Within r²SCAN + Kubo-Greenwood on PBEsol geometries, randomly placed W atoms on Rh sites in RhAl (Pm-3m) (6.1 per 100 lattice sites, or 12% of the Rh sites, atoms at rest, averaged over directions) is found to have a residual resistivity ρ$_0$ of 136 μΩ·cm and a specific residual resistivity of the defects ρ$_0$/c of 22 μΩ cm per % of sites.